Computed values

[r²SCAN] cubic InCoSb [F4̄3m]: density of states within about 0.2 eV of the Fermi level = 0.641 states/eV per atom, mean Fermi velocity = 5.051 10⁵ m/s, shear modulus (Hill average) = 39.45 GPa, Young's modulus (Hill average) = 104.8 GPa, elastic constant C11 = 170.9 GPa, elastic constant C12 = 67.05 GPa
[WC] YbNi2Ge2 [I4/mmm]: density of states within about 0.2 eV of the Fermi level = 1.515 states/eV per atom
[r²SCAN] orthorhombic Pt₃AgCu₄ [Pmm2]: density of states within about 0.2 eV of the Fermi level = 0.451 states/eV per atom
[GGA-PBEsol] rock-salt HfN [Fm3̄m]: density of states within about 0.2 eV of the Fermi level = 0.296 states/eV per atom, mean Fermi velocity = 11.13 10⁵ m/s, shear modulus (Hill average) = 177.9 GPa, Young's modulus (Hill average) = 443.7 GPa, Poisson's ratio (Hill average) = 0.247, longitudinal speed of sound in a polycrystal = 6.135 km/s; vs measured: shear modulus 174 GPa (rock salt), Young's modulus 420 GPa (ceramic, 298 K, stoichiometric, porosity unknown), Poisson's ratio 0.25 (cubic)
[rev-vdW-DF2] rhombohedral Cd₄SnS₄Te [R3m] (remark: doubtful): density of states within about 0.2 eV of the Fermi level = 0.149 states/eV per atom
[LDA] cubic MgY [Pm3̄m], on the lattice of MgLa: density of states within about 0.2 eV of the Fermi level = 1.349 states/eV per atom, mean Fermi velocity = 2.753 10⁵ m/s, shear modulus (Hill average) = 17.06 GPa, Young's modulus (Hill average) = 42.97 GPa, elastic constant C11 = 38.26 GPa, elastic constant C12 = 25.58 GPa; vs measured: unstrained MgY (Pm-3m): shear modulus 26.8 GPa (Voigt average from measured stiffnesses), C11 53.3 GPa, C12 36.4 GPa
[GGA-PBEsol] tetragonal AgInGa₅ [P4/mmm], +2.4% biaxial strain in the (110) plane, other dimensions held: density of states within about 0.2 eV of the Fermi level = 0.378 states/eV per atom, mean in-plane stress, positive in tension = 2.117 GPa
[GGA-PBEsol] WMo3 [P2/m], +0.75% uniaxial strain along [001]: density of states within about 0.2 eV of the Fermi level = 0.591 states/eV per atom, mean Fermi velocity = 7.068 10⁵ m/s, energy relative to the unstrained cell = 0.904 meV/atom, uniaxial stress, positive in tension = 2.660 GPa
[r²SCAN] monoclinic ZrW₂NbC₄ [C2/m], +2.4% biaxial strain in the (001) plane, other dimensions held: density of states within about 0.2 eV of the Fermi level = 0.274 states/eV per atom, mean in-plane stress, positive in tension = 17.16 GPa
[r²SCAN] tetragonal LaCuSi [P4/nmm]: density of states within about 0.2 eV of the Fermi level = 0.485 states/eV per atom
[HSE] tetragonal La₂YO₂ [I4/mmm], +3.6% uniaxial strain along [100], other dimensions held: density of states within about 0.2 eV of the Fermi level = 0.739 states/eV per atom
[TM] Ti4CN3 [Cmmm], +1.6% uniaxial strain along [010]: density of states within about 0.2 eV of the Fermi level = 0.373 states/eV per atom
[LDA] tetragonal TiIr₄In₃ [I4/mmm]: density of states within about 0.2 eV of the Fermi level = 0.355 states/eV per atom
[HSE] cubic TmIn₃ [Pm3̄m]: density of states within about 0.2 eV of the Fermi level = 0.320 states/eV per atom, spin polarisation near the Fermi level = -4.49 %, largest spin moment on one atom = 1.063 μB
[r²SCAN] orthorhombic AuCuCoSn [Ama2]: density of states within about 0.2 eV of the Fermi level = 0.467 states/eV per atom, spin polarisation near the Fermi level = -33.80 %, largest spin moment on one atom = 1.666 μB
[GGA-PBEsol] Fe6Co2MnNi [P4mm]: density of states within about 0.2 eV of the Fermi level = 1.016 states/eV per atom, spin polarisation near the Fermi level = -19.23 %, largest spin moment on one atom = 2.752 μB